First-principles data

Crystal	Space group	System	Theory	Remark	Result
CoRh5Sc4Sn4	Pm	-	r2SCAN meta-GGA	-	energy of formation -0.87 eV per atom
ordered ScZrSe2.5S0.5	Pm	-	SevenNet-0 (machine-learned potential)	-	bulk modulus 30 GPa
Rh3W	P6_3/mmc	Si-for-Rh substitution, 1-in-18 replacement	r2SCAN+rVV10	doubtful: it includes the strain energy of another functional's geometry	substitution energy 0.02 eV
BaLa2O6Ru	R-3	-	r2SCAN meta-GGA	-	largest spin moment on one atom 1.559 μB
GaI5Na4	C2/m	-	r2SCAN+SOC	-	computed smallest direct gap 3.542 eV
double perovskite Ca2FeMoO6	-	(010)-oriented surface, 5.5 Å thick film	HSE06 hybrid DFT	-	electron affinity 2.60 eV
PbFCl-type BaFI	-	(100)-oriented surface, 11.5 Å thick film	HSE06@PBE	-	computed band gap 4.51 eV
NbPd9Ag2	P4/mmm	Au substituting for Pd (site 1 of 4), 1 in 18	r2SCAN meta-GGA	-	substitution energy 0.39 eV
AgCu6In	P-6m2	neutral C interstitial, 24-atom cell, from the pure elements	MS-PBEl	doubtful: it includes the strain energy of another functional's geometry	defect formation energy 3.31 eV
Mg5Zn4	I4/mmm	(100)-oriented surface, 13.1 Å thick film	GGA-PBEsol	-	computed band gap 0.00 eV
Ca2N2S	C2/c	(010) surface, 7.7 Å film	r2SCAN meta-GGA	-	work function 2.89 eV
Fe3Pb2Ge	P-6m2	-	r2SCAN meta-GGA	-	net moment 1.18 μB per atom